Calculated properties

Q: What does HSE06 give for a defect pair of Mg replacing Si and H at an interstitial site in α-quartz SiO2 (charge 0, spin 1/2, about C1 symmetry, nucleus: O with 2 Si at 1.61 to 1.62 Å, 5.06 Å from the atom with the most spin)?
A: The principal ¹⁷O hyperfine value (smallest in size) is 0.04 MHz, the principal ¹⁷O hyperfine value (middle in size) is -0.04 MHz, the principal ¹⁷O hyperfine value (largest in size) is -18.0 MHz and the core-polarization part of the isotropic ¹⁷O hyperfine coupling is 4.81 MHz.

Q: What does HSE06-D3(BJ)//r2SCAN+rVV10 give for the reaction Al(CH3)3(g) → Al(CH3)2* + CH3* (dissociative adsorption; Al(CH3)2 goes to the As atom and CH3 to the In atom) at two bonded surface atoms (bare In and bare As) on clean (110)-oriented InAs surface (1.57 nm² cell) (remark: not checked against measurements)?
A: The adsorption energy before reaction (negative if bound) is -1.40 eV and the reaction energy (from the separated reactants to the product) is -1.28 eV.

Task: estimate the PBE0-D3(BJ)//ωB97X-D3(BJ) result for the gas-phase dissociative electron attachment e⁻ + CF3COMe → CF3C(O)CH2 + H⁻ (parent molecule: 1,1,1-trifluoroacetone) (remark: not checked against measurements).
Answer: thermochemical threshold energy at 0 K 3.33 eV

Q: What does optB88-vdW on rev-vdW-DF2 geometries give for an ordered monolayer of the carboxylic acid C7H6O2 (R-COOH → RCOO* + ½ H2, R = phenyl) on bare TiN(100) (4.48 molecules per nm², 2 per cell) (remark: this kind of calculation missed its lab check; such changes were mostly too negative; noisy by about 0.05 eV)?
A: The change in work function on coating is -0.16 eV.

Task: estimate the optB88-vdW//rev-vdW-DF2 result for the reaction Ir(MeCp)* → Ir(cyclo[C(CH2)CHCHCHCH])* + H* on Ir(111) (remark: the same calculation in rev-vdW-DF2 missed its lab check; the barrier may be too low, as DFT didn't follow the whole path).
Answer: activation barrier from the adsorbed reactant 0.98 eV

Q: What does r2SCAN + spin-orbit coupling + Boltzmann transport with a constant mean free path give for ZrNi2Al5 [I4/mmm] (r2SCAN structure) (remark: not checked against measurements)?
A: The transverse orbital magnetoresistance Δρ/ρ (averaged over three axes, with field times mean free path at 100 T nm) is 1.4 %, the transverse orbital magnetoresistance Δρ/ρ (averaged over three axes, with field times mean free path at 1000 T nm) is 42 %, the longitudinal orbital magnetoresistance Δρ/ρ (averaged over three axes, with field times mean free path at 100 T nm) is 0.54 % and the longitudinal orbital magnetoresistance Δρ/ρ (averaged over three axes, with field times mean free path at 1000 T nm) is 16 %.

Q: What does harmonic transition-state theory on rev-vdW-DF2 give for Al(CH3)Br(ads) → Al(CH3)(ads) + Br(ads) on Al-terminated Al3Ta(110) (remark: this method missed its lab check on barriers; the saddle has no imaginary mode on a rigid slab)?
A: The log10 of the forward rate constant in s⁻¹ (200 °C) is 8.7, the log10 of the forward rate constant in s⁻¹ (300 °C) is 9.4, the log10 of the forward rate constant in s⁻¹ (400 °C) is 9.9 and the log10 of the backward rate constant in s⁻¹ (300 °C, per site at unit coverages) is 12.3.

Task: estimate the ωB97X-D3(BJ) result for gaseous SnH(NH2)3⁺ (doublet, cation of: triamidohydridotin).
Answer: lowest Hirshfeld spin population on one amido ligand 0.01 and highest Hirshfeld spin population on one amido ligand 0.95

Q: What does GGA-PBEsol give for O replacing As in ZB GaAs (charge +1)?
A: The distance from O to Ga (the 3 nearest Ga) is 2.03 Å, the stretching force constant between O and Ga (the 3 nearest Ga) is 3.9 eV/Å², the distance from O to Ga (the 4th nearest Ga) is 3.40 Å and the stretching force constant between O and Ga (the 4th nearest Ga) is -0.6 eV/Å².

Task: estimate the r2SCAN+rVV10 result for wurtzite-type AlN with boron substituted on 16.7% of the cation sites ((0001) film at -3% biaxial strain, one quasi-random Al40B8N48 cell).
Answer: density 3.467 g/cm³, effective polar phonon frequency (perpendicular to c) 736 cm-1 and effective polar phonon frequency (along c) 574 cm-1

Task: estimate the rev-vdW-DF2 result for gaseous Al(OtBu)3(C2H7N) (C2H7N has SMILES CNC) (from the crystal with space group P21/c, 4 formula units per primitive cell, hypothetical packing copied from the Ga analogue, an ordered model of a disordered crystal).
Answer: dipole moment 3.64 D, mean Al-O bond length 1.730 Å and mean Al-N bond length 2.018 Å

Task: estimate the transition-state theory on HSE06-D3(BJ)//r2SCAN+rVV10 result for the reaction SiCl4(g) + H* → SiCl3* + HCl(g) (exchange with a surface group; the two bonds swap partners) at a surface Si atom that is rebonded to a step on stepped H-covered Si(001)-(2×1) with SB steps of the rebonded type (4.73 nm² cell) (remark: not checked against measurements; a lower path may exist).
Answer: log10 of the rate constant of crossing the barrier in s⁻¹ (from the adsorbed state, 800 °C) 4.4 and log10 of the rate constant of crossing the barrier in s⁻¹ (from the adsorbed state, 1000 °C) 5.8

Q: What does RPBE//rev-vdW-DF2 give for the dissociation of adsorbed N2H4 into 2 adsorbed NH2 on Mo(110) with 12.5 preadsorbed NH per nm² (1.12 nm² cell) (remark: the barrier may be too high, as the path starts above the reactants' lowest state)?
A: The reverse activation barrier from the separately adsorbed products is 3.44 eV, the energy of the transition state relative to the gas-phase reactant is 1.56 eV and the energy of the transition state less that on the clean surface, both relative to the gas is 2.21 eV.

Task: estimate the PBE0-D3(BJ) result for the gas-phase reaction Pd(iPr-amd)2 → Pd(iPr-amd) + iPr-amd (iPr-amd: N,N'-diisopropylacetamidinato).
Answer: Pd-N distance to the leaving ligand in the reactant 2.040 Å, total Wiberg-Mayer bond order to the leaving ligand 0.87, Bader charge on the leaving ligand in the reactant -0.37 e and electronic dissociation energy to unrelaxed fragments 404 kJ/mol

Q: What does r2SCAN+rVV10 on rev-vdW-DF2 geometries give for an ordered monolayer of the phosphonic acid C12H11O3P (R-PO(OH)2 → RPO3H* + H*, R = biphenyl-4-yl, H* on a surface anion) on bare monoclinic HfO2(-111) (4.58 molecules per nm², 2 per cell) (remark: this kind of calculation missed its lab check; such changes were mostly too negative; a proton has passed between the heads, so the equation gives their average form)?
A: The change in work function on coating (the step in the vacuum level, with no band bending) is -1.57 eV.

Q: What does rev-vdW-DF2 on r2SCAN+rVV10 geometries give for the reaction Si-O + HCl → Si-Cl + H-O of one molecule with one Si-O bond in organosilicate glass (SiCOH) with one methyl group to three Si (modelled as Si30C10O55H30) (at one 1.62 Å bond picked for a low transition state, with the attacked Si bonded to 4 O, and the leaving O to 2 Si at an angle of 122° to the bond) (remark: barely checked against measurements; the glass is a bond-switching model; probably about 0.2 eV too low, to judge by coupled cluster on molecules)?
A: The transition-state energy (relative to the free gas and the empty glass) is 0.78 eV and the activation barrier (from the molecule's lowest state beside the bond) is 1.20 eV.